DFT results

Within r2SCAN+rVV10, La-doped t-HfO2 (P42/nmc, 6.25% cation substitution, 1.56% of O sites vacant for charge compensation, dopants filling successive cation planes normal to the polar-phase c axis) (Hf30La2O63 supercell, zero stress) (remark: the tetragonal cell is distorted, and is tetragonal only on average) is found to have an average length of bonds to La of 2.456 Å and an average length of bonds to Hf of 2.135 Å.